| Formula | Space group | Functional | Remark | Average band velocity magnitude at EF [10⁵ m/s] |
|---|---|---|---|---|
| hexagonal HfZrN₂ | P-6m2, #187 | GGA-PBE | doubtful | 4.716 |